Calculated properties

Within PBEsol (partly with r²SCAN force constants) + T-matrix and Boltzmann transport, S replacing C (SC) in 4H-carborundum (4H, hexagonal carbon site, neutral charge state, defect density 1e20 cm⁻³) (remark: the same calculation in r2SCAN missed its lab check; from a small supercell, whose images affect the defect strongly) is found to have a mean phonon scattering rate at 2 THz due solely to defect-induced IFC changes of 0.16 ns⁻¹, a mean phonon scattering rate at 3 THz due solely to defect-induced IFC changes of 0.99 ns⁻¹, a mean phonon scattering rate at 4 THz due solely to defect-induced IFC changes of 4.1 ns⁻¹, a mean phonon scattering rate at 6 THz due solely to defect-induced IFC changes of 70 ns⁻¹, a mean phonon scattering rate at 8 THz due solely to defect-induced IFC changes of 110 ns⁻¹ and a mean phonon scattering rate at 12 THz due solely to defect-induced IFC changes of 95 ns⁻¹.

Y replacing Ga (YGa) in beta-gallia (oct. Ga site, uncharged, defect conc. 1E20/cm³) was studied in HSE06 (partly with r²SCAN force constants) + T-matrix and Boltzmann transport (remark: the same calculation in r2SCAN missed its lab check), where its mean phonon scattering rate at 1.5 THz due solely to defect-induced IFC changes equals 1.3 ns⁻¹, its mean phonon scattering rate at 2 THz due solely to defect-induced IFC changes equals 6.5 ns⁻¹, its mean phonon scattering rate at 3 THz due solely to defect-induced IFC changes equals 68 ns⁻¹, its mean phonon scattering rate at 4 THz due solely to defect-induced IFC changes equals 63 ns⁻¹ and its mean phonon scattering rate at 6 THz due solely to defect-induced IFC changes equals 43 ns⁻¹.